Simulation summary

S at the coincidence-site interface formed by Cu(111) and wurtzite-type AlN(000-1) with N termination, most stable interstitial site, one solute atom per 0.72 nm², matched at 13:9 surface cells, rotated by 13.9°, AlN strained by -2.2% and -2.2% | r2SCAN (remark: not checked against measurements; an idealized interface, with no sites tried inside the AlN) | ΔE_seg (bulk Cu substitutional reference, negative = exothermic segregation) -0.68 eV